Calculated properties

At the hybrid DFT (HSE06) level, interstitial H near the interface of SiO2 on the polar faces of 4H-SiC (0.6 Å into the amorphous SiO2 from interface 1, the Si face, (0001), of 4H-SiC against SiO2, bonded to 1 Si at charge +1, bonded to 1 Si at charge -1) (remark: one site in one model; this method missed its lab check) shows a (0/-1) charge transition level above the a-SiO2 VBM of 4.46 eV and an E_C − E_t (0/-1, a-SiO2) of 3.02 eV.